1. (001) Hf4NbN4 surface (I4/m), d_slab = 9.1 Å: r2SCAN+rVV10 density of states within about 0.2 eV of the Fermi level 0.328 states/eV per atom
2. TiNb3Ga2, (010)-oriented film, approximately 13 Å thick, indexed in the unit cell of the ordered structure: DFT (LDA) density of states within about 0.2 eV of the Fermi level 1.000 states/eV per atom
3. (010) Mo3Ag surface (Cmmm), d_slab = 8.7 Å: DFT-PBEsol density of states within about 0.2 eV of the Fermi level 0.846 states/eV per atom
4. MnFe3Ni2 (P4mm): HSE12s density of states within about 0.2 eV of the Fermi level 0.220 states/eV per atom, spin polarisation near the Fermi level -7.69 %, largest spin moment on one atom 3.896 μB
5. (11-20) Zr4ZnGaC2 surface (P-6m2), d_slab = 8.2 Å: r2SCAN+SOC density of states within about 0.2 eV of the Fermi level 0.610 states/eV per atom
6. (11-20) Ru3CuAl2 surface (P-3m1), d_slab = 4.2 Å: DFT-PBEsol density of states within about 0.2 eV of the Fermi level 1.243 states/eV per atom
7. (001) ZrMoGe surface (Pnma), d_slab = 4.1 Å: vdW-DF2 density of states within about 0.2 eV of the Fermi level 1.033 states/eV per atom
8. Hf3Se2 (I4/mmm), two-dimensional crystal, number of layers: 2: MS0 density of states within about 0.2 eV of the Fermi level 0.298 states/eV per atom